We ran r2SCAN on Hf3TaFe4 (P4/mmm) and found that its Fermi-level DOS including spin-orbit effects is 0.43 per eV per atom and its spin-orbit-corrected cohesive energy E$_{coh}$ is 5.63 eV atom⁻¹. We ran r2SCAN on Ba$_{2}$CaPd$_{2}$ (Immm) and found that its maximum ρλ over the transport axes is 37.7 ×10⁻¹⁶ Ω m². We ran r2SCAN on Ti$_{4}$VN$_{5}$ (C2/m) and found that its density of states at the Fermi level is 0.35 per eV per atom. When La$_{3}$Cu$_{9}$Zn$_{2}$ (Immm) is calculated with r2SCAN, the optical reflectivity R at 450 nm is 53 %, the optical reflectivity R at 550 nm is 61 %, the optical reflectivity R at 633 nm is 64 % and the optical reflectivity R at 650 nm is 65 %.